First-principles data

At the r²SCAN level, In2TiZnN (P4/mmm, #123) shows an a-axis length of 4.712 Å, a length of lattice vector c of 3.985 Å, a crystallographic density D_x of 6.697 g cm⁻³, a mean NN distance of 2.357 Å and an In–neighbour distance averaged over the 2 closest atoms of 2.356 Å.

At the GGA-PBEsol level, CaIrCoSi2 (I-4m2, #119) shows an a-axis length of 3.956 Å, a length of lattice vector c of 9.939 Å, a crystallographic density D_x of 7.419 g cm⁻³, a mean NN distance of 2.474 Å and a shortest nearest-neighbor distance of 2.326 Å.